Calculated properties

With PBE, we obtain for MgMn2Co (P4/mmm) a total magnetic moment per atom of 1.8 μB per atom. Calculations on SnNiCs₂F₆ (Fm3̄m) with r2SCAN+U yield a total magnetic moment per atom of 0.0 μB per atom. Calculations on MnNaCs₂Br₆ (C2/m) with r2SCAN+U (remark: the magnetic order is undecided) yield a total magnetic moment per atom of 0.4 μB per atom. With r2SCAN, we obtain for Al₆MgTb (Fm3̄m) (remark: 4f moments left out) a total magnetic moment per atom of 0.0 μB per atom. Calculations on BeCN₂H(NH₂) (Cc) with PBE yield a total magnetic moment per atom of 0.0 μB per atom. Calculations on CrHgCs₄Cl₈ (C2/m) with r2SCAN+U (remark: the magnetic order is undecided) yield a total magnetic moment per atom of 0.3 μB per atom. With HSEsol, we obtain for SrBaO₂ (P6₃/mmc) a total magnetic moment per atom of 0.0 μB per atom. With r2SCAN, we obtain for TlZn₄As₃ (Amm2) a total magnetic moment per atom of 0.0 μB per atom. With HSE06, we obtain for AlBe₃AgTe₅ (P1) a total magnetic moment per atom of 0.0 μB per atom. With r2SCAN, we obtain for zinc(II) sulfate (ZnSO₄) (P1̄) a total magnetic moment per atom of 0.0 μB per atom. With r2SCAN+rVV10, we obtain for Sn₂IF₃ (Cmcm) a total magnetic moment per atom of 0.0 μB per atom. With r2SCAN+rVV10, we obtain for Na3Ra2BaP3 (P63/mcm) a total magnetic moment per atom of 0.0 μB per atom. With r2SCAN+rVV10, we obtain for BeSiO2(OH)2 (P21) a total magnetic moment per atom of 0.0 μB per atom. Calculations on BeCsAsO₄ (F4̄3m) with r2SCAN yield a total magnetic moment per atom of 0.0 μB per atom. Calculations on Cd(NH2)I (Pmm2) with r2SCAN+rVV10 yield a total magnetic moment per atom of 0.0 μB per atom. With r2SCAN, we obtain for AuTlS₂ (C2/m) a total magnetic moment per atom of 0.0 μB per atom. Calculations on CuRh₂Zr₆ (I4/mcm) with r2SCAN yield a total magnetic moment per atom of 0.0 μB per atom. Calculations on AlTaZr₂B₈ (P6/mmm) with r2SCAN yield a total magnetic moment per atom of 0.0 μB per atom. Calculations on Cs2AgH3 (P21/c) with r2SCAN yield a total magnetic moment per atom of 0.0 μB per atom. Calculations on Pd5In3 (Pbam) with PBE yield a total magnetic moment per atom of 0.0 μB per atom. With r2SCAN, we obtain for Ru2MnGe (Fm-3m) a total magnetic moment per atom of 0.0 μB per atom. With r2SCAN+rVV10, we obtain for BiEuLi (Pnma) a total magnetic moment per atom of 2.3 μB per atom. Calculations on PdAcYSe₂S (Cmcm) with r2SCAN yield a total magnetic moment per atom of 0.0 μB per atom. With r2SCAN, we obtain for MnMg₂H₇ (Pmmn) a total magnetic moment per atom of 0.0 μB per atom. With r2SCAN, we obtain for MnCrMoO6 (C2/m) a total magnetic moment per atom of 0.0 μB per atom. With r2SCAN+U, we obtain for Pb₃Cr₂P₄O₁₆ (P2₁/c) a total magnetic moment per atom of 0.0 μB per atom. With r2SCAN, we obtain for Mn₃Zr₂Si (R3̄m) a total magnetic moment per atom of 0.3 μB per atom. With r2SCAN+rVV10, we obtain for Mn₅AsTe₈ (P3m1) a total magnetic moment per atom of 0.0 μB per atom. With r2SCAN+U, we obtain for K2MnNb6Cl18 (R-3) (remark: the magnetic order is undecided) a total magnetic moment per atom of 0.2 μB per atom. Calculations on GaAu₂ (Cmc2₁) with r2SCAN yield a total magnetic moment per atom of 0.0 μB per atom. Calculations on SnCu₄BaSe₄ (Amm2) with HSE06 yield a total magnetic moment per atom of 0.0 μB per atom. Calculations on YbMnB4 (P4/mmm) with r2SCAN yield a total magnetic moment per atom of 0.0 μB per atom.